First-principles data

monoclinic Ca2VNi2 (space group #12) by r2SCAN => density of states within about 0.4 eV of the Fermi level 0.677 states/eV per atom, shear modulus (Hill average) 24.26 GPa, Young's modulus (Hill average) 64.57 GPa, highest zone-centre vibration of the computed cell 239.2 cm⁻¹, largest spin moment on one atom 2.082 μB, Poisson's ratio (Hill average) 0.331
FeHfSb2 (space group P-3m1) by LAK => density of states within about 0.4 eV of the Fermi level 0.448 states/eV per atom
trigonal ZrNbTiN3 (space group #164) by r2SCAN => density of states within about 0.4 eV of the Fermi level 0.300 states/eV per atom
orthorhombic Co4Al3Ge (space group #47) by r2SCAN => density of states within about 0.4 eV of the Fermi level 0.383 states/eV per atom, spin polarisation near the Fermi level 46.15 %, largest spin moment on one atom 0.643 μB
orthorhombic FePb (space group #65) by HSE06 => density of states within about 0.4 eV of the Fermi level 0.335 states/eV per atom, spin polarisation near the Fermi level 4.08 %, largest spin moment on one atom 3.162 μB
WC-type VN by rev-vdW-DF2 => density of states within about 0.4 eV of the Fermi level 0.241 states/eV per atom
rhombohedral Ge3InGaTe6 (space group #160) by HSE06 => density of states within about 0.4 eV of the Fermi level 0.227 states/eV per atom
tetragonal Ir2AgAuSn8 (space group #139) by vdW-DF-cx => density of states within about 0.4 eV of the Fermi level 0.443 states/eV per atom
orthorhombic LaAg2In2 (space group #69) by HSE06 => density of states within about 0.4 eV of the Fermi level 0.496 states/eV per atom
orthorhombic LaCu2Zn2 (space group #69) by TM => density of states within about 0.4 eV of the Fermi level 0.654 states/eV per atom
monoclinic Ru2Co3 (space group #12) by HSE06 => density of states within about 0.4 eV of the Fermi level 0.436 states/eV per atom, spin polarisation near the Fermi level -1.72 %, largest spin moment on one atom 2.222 μB
monoclinic ordered TiSi0.5Ge0.5 (space group #6) by WC => density of states within about 0.4 eV of the Fermi level 0.497 states/eV per atom
TiSi (space group Fm-3m) by LDA (VWN) => density of states within about 0.4 eV of the Fermi level 0.382 states/eV per atom
trigonal MoSi5Sn6 (space group #156) by r2SCAN (remark: doubtful: two programs disagree under PBEsol) => density of states within about 0.4 eV of the Fermi level 0.139 states/eV per atom, largest spin moment on one atom 2.064 μB
rhombohedral Sc2MoGa3 (space group #166) by PBEsol => density of states within about 0.4 eV of the Fermi level 0.688 states/eV per atom, shear modulus (Hill average) 66.76 GPa, Young's modulus (Hill average) 168.3 GPa, elastic constant C11 182.7 GPa, elastic constant C12 67.63 GPa, elastic constant C13 80.40 GPa
orthorhombic Ta5Mo (space group #65) by PBEsol => density of states within about 0.4 eV of the Fermi level 1.144 states/eV per atom, shear modulus (Hill average) 67.38 GPa, Young's modulus (Hill average) 183.3 GPa, highest zone-centre vibration of the computed cell 197.6 cm⁻¹, Poisson's ratio (Hill average) 0.360, longitudinal speed of sound in a polycrystal 4.373 km/s
monoclinic Pt4Pd3Au5 (space group #8) by r2SCAN-L => density of states within about 0.4 eV of the Fermi level 0.904 states/eV per atom
monoclinic Ca2CdPd2 (space group #12) by r2SCAN+D3(BJ) => density of states within about 0.4 eV of the Fermi level 0.406 states/eV per atom
tetragonal LaSnO (space group #129) by HSE06 (remark: doubtful) => density of states within about 0.4 eV of the Fermi level 0.251 states/eV per atom
W5RuN6 (space group P-6m2) by PBEsol => density of states within about 0.4 eV of the Fermi level 0.543 states/eV per atom
hexagonal ZnTa3B8 (space group #191), fixed MgTa3B8 cell by r2SCAN+SOC => density of states within about 0.4 eV of the Fermi level 0.227 states/eV per atom
tetragonal SrMo2Ge2C (space group #123) by vdW-DF-cx => density of states within about 0.4 eV of the Fermi level 0.501 states/eV per atom
Mg3Ir2Ag (space group P4/mmm) by r2SCAN-L => density of states within about 0.4 eV of the Fermi level 0.373 states/eV per atom
monoclinic Hf3TaSe6Te2 (space group #10) by rVV10 => density of states within about 0.4 eV of the Fermi level 0.321 states/eV per atom, shear modulus (Hill average) 22.97 GPa, Young's modulus (Hill average) 56.30 GPa, Poisson's ratio (Hill average) 0.226